compound; space group; system; method; remark; result
4H-SiC; P63mc; interstitial N next to interstitial N, 4H polytype, charge -1, spin 1/2, about C1 symmetry, nucleus: N with 1 C at 1.38 Å and 3 Si at 1.80 to 2.01 Å, part of the defect and with the most spin; r2SCAN on HSE06 geometries; "this charge is never the stable one; in a test radical the isotropic part was over 25% off the all-electron value"; "isotropic hyperfine parameter A_iso of ¹⁴N 23.3 MHz; dipolar hyperfine coupling T of ¹⁴N (A∥ = A_iso + 2T) 21.0 MHz"
α-gallium mononitride; -; vacant gallium site, charge -2, spin 1/2, about Cs symmetry, nucleus: N with 3 Ga at 1.92 to 1.93 Å, with the most spin; r2SCAN on HSE06 geometries; in a test radical the isotropic part was over 25% off the all-electron value; "isotropic hyperfine parameter A_iso of ¹⁴N 60.5 MHz; dipolar hyperfine coupling T of ¹⁴N (A∥ = A_iso + 2T) 36.5 MHz"
beta-trisilicon tetranitride; -; native nitrogen interstitial, charge 0, spin 1/2, about Cs symmetry, nucleus: N with 1 N at 1.31 Å and 2 Si at 1.70 to 1.75 Å, part of the defect, 1.31 Å from the atom with the most spin; DFT-HSE06; -; "isotropic hyperfine parameter A_iso of ¹⁴N 12.8 MHz; dipolar hyperfine coupling T of ¹⁴N (A∥ = A_iso + 2T) 20.9 MHz; site spin magnetisation (Voronoi-cell integration) 0.382 electrons; s-projected spin magnetization within the atom's PAW sphere 0.009 electrons; p-orbital spin population in the atom's PAW sphere 0.250 electrons"
orthorhombic disilicon dinitride oxide; Cmc2_1; silicon-site copper, charge +1, spin 2, about C1 symmetry, nucleus: N with 2 Si at 1.74 to 1.75 Å and 1 Cu at 1.88 Å, 1.88 Å from the atom with the most spin; DFT-HSE06; -; "isotropic hyperfine parameter A_iso of ¹⁴N 11.9 MHz; dipolar hyperfine coupling T of ¹⁴N (A∥ = A_iso + 2T) 7.21 MHz; CQ(¹⁴N) 3.31 MHz; electric field gradient asymmetry parameter 0.25; site spin magnetisation (Voronoi-cell integration) 0.740 electrons; s-projected spin magnetization within the atom's PAW sphere 0.025 electrons"
wurtzite aluminium nitride; P6_3mc; nitrogen-site oxygen next to a vacant aluminum site, charge +1, spin 3/2, about Cs symmetry, nucleus: N with 4 Al at 1.89 Å, 2.87 Å from the atom with the most spin, mean of 2 alike; DFT-HSE06; "a state with opposed spins is lower; the ground state is unsure"; "isotropic hyperfine parameter A_iso of ¹⁴N 1.33 MHz; dipolar hyperfine coupling T of ¹⁴N (A∥ = A_iso + 2T) 0.86 MHz; CQ(¹⁴N) 0.16 MHz; electric field gradient asymmetry parameter 0.50; site spin magnetisation (Voronoi-cell integration) 0.044 electrons; s-projected spin magnetization within the atom's PAW sphere 0.002 electrons"
diamond cubic Si; Fd-3m; interstitial N, charge 0, spin 1/2, about Cs symmetry, nucleus: N with 3 Si at 1.73 to 1.78 Å, part of the defect, 1.73 Å from the atom with the most spin; PBEsol on HSE06 geometries; rough, as it's sensitive to the k-mesh; "isotropic hyperfine parameter A_iso of ¹⁴N 3.23 MHz; dipolar hyperfine coupling T of ¹⁴N (A∥ = A_iso + 2T) 0.60 MHz"
cubic boron nitride; F-43m; vacant boron site next to a vacant nitrogen site, charge -1, spin 1/2, about Cs symmetry, nucleus: N with 3 B at 1.51 to 1.52 Å, with the most spin; DFT-HSE06; -; "isotropic hyperfine parameter A_iso of ¹⁴N 56.9 MHz; dipolar hyperfine coupling T of ¹⁴N (A∥ = A_iso + 2T) 33.7 MHz; CQ(¹⁴N) 2.42 MHz; electric field gradient asymmetry parameter 0.02; site spin magnetisation (Voronoi-cell integration) 0.631 electrons; s-projected spin magnetization within the atom's PAW sphere 0.028 electrons"
low quartz (silicon(IV) oxide); -; oxygen-site nitrogen next to oxygen-site nitrogen, charge +1, spin 1/2, about C1 symmetry, nucleus: N with 1 N at 1.38 Å and 2 Si at 1.81 to 1.87 Å, part of the defect and with the most spin; PBEsol on HSE06 geometries; -; "isotropic hyperfine parameter A_iso of ¹⁴N 12.2 MHz; dipolar hyperfine coupling T of ¹⁴N (A∥ = A_iso + 2T) 22.7 MHz; CQ(¹⁴N) 3.82 MHz; site spin magnetisation (Voronoi-cell integration) 0.432 electrons"
wurtzite zinc monoxide; P6_3mc; oxygen-site nitrogen next to a vacant oxygen site, charge +2, spin 1/2, about Cs symmetry, nucleus: N with 4 Zn at 1.88 to 2.07 Å, part of the defect and with the most spin; PBEsol on HSE06 geometries; -; "isotropic hyperfine parameter A_iso of ¹⁴N 13.4 MHz; dipolar hyperfine coupling T of ¹⁴N (A∥ = A_iso + 2T) 20.6 MHz; CQ(¹⁴N) 3.07 MHz; site spin magnetisation (Voronoi-cell integration) 0.451 electrons"